First-principles data

With PBE+U, we obtain for Ni₃O₄ (Fd3̄m, no. 227) a mean density of states in a window of roughly ±0.4 eV centred on E_F of 0.548 states/eV per atom.
Calculations on Mo₂W(101̄0) (P3̄m1, no. 164) (thickness t = 7.7 Å) with DFT (r2SCAN) yield a work function Φ of 4.19 eV.
With DFT-PBEsol, we obtain for Ni substituting for Fe (4-fold site) in Fe3O4 (I41/amd) (1 in 12) (remark: not the ground state) a substitutional energy of 0.41 eV.
With DFT (r2SCAN), we obtain for a neutral native antimony interstitial in AlGa₂InSb₄ (R3m, no. 160) (cell size N_atoms = 32) a largest displacement of a host atom of 2.232 angstrom.
With DFT (r2SCAN), we obtain for GeSiZr(110) (F222, no. 22) (thickness t = 4.4 Å) a work function Φ of 3.77 eV.
With DFT (LDA), we obtain for Hg3Zn3Se3TeS2 (P31m) (remark: doubtful: it includes the strain energy of another functional's geometry) an alloy formation enthalpy from the P3m1 parent compounds HgZnSeTe and HgZnSeS of -7.283 meV/atom.
With r²SCAN+D3(BJ), we obtain for a 2D form of Sb₂SeTe₂ (R3m, no. 160) (layer count 2) a CBM effective mass of 0.12 m_0.
Calculations on In2AlGaO6 (R3) with DFT (LDA) yield a CBM effective mass of 0.21 m_0.
Calculations on a (100) slab of O₂Zr (around 7 Å in thickness) with HSE06@PBE yield a calculated smallest valence-to-conduction band gap at the same k-point of 5.581 eV.
Calculations on CSi₃(112̄0) (P3m1, no. 156) (thickness t = 5.1 Å) with RPBE (remark: doubtful: it includes the strain energy of another functional's geometry) yield a surface formation energy of 0.78 J/m².
Calculations on MoS₂Te₂W (P6̄m2, no. 187) (-1.6% biaxial strain in the (0001) plane, indexed on the ordered cell) with rVV10 yield a calculated HOMO-LUMO energy gap ΔE_HL of 0.000 eV.
With optB86b-vdW, we obtain for NiSi2P3 (Imm2) (remark: doubtful: it includes the strain energy of another functional's geometry) a formation enthalpy of -0.28 eV per atom.
Calculations on the (11-20) surface of BaMgC2O6 (R-3m) (5.0 Å film) with DFT (r2SCAN) yield an electron affinity (EA) of 2.11 eV.
Calculations on corundum-type In₂O₃(0001) (R3̄c, no. 167) (thickness t = 9.8 Å) with DFT-PBE yield an electron affinity (EA) of 5.02 eV. In experiments on In2O3 (Ia-3), the electron affinity is 4.5 eV.
Calculations on neutral zirconium on the molybdenum site in Mo₂Zr (I4₁/amd, no. 141) (-0.8% biaxial (001) strain, 24-atom supercell, Zr-rich conditions) with DFT (LDA) (remark: doubtful: it includes the strain energy of another functional's geometry) yield an E_form of 0.34 eV.
Calculations on silicon on the gallium site in AuGa (Pnma, no. 62) (doped with 12.5% silicon) with DFT-PBE (remark: doubtful: the k-mesh, or the interpolation on it, may be too coarse) yield a lattice constant a of 6.420 angstrom, a cell length b of 3.587 angstrom and a unit-cell edge length c of 6.401 angstrom.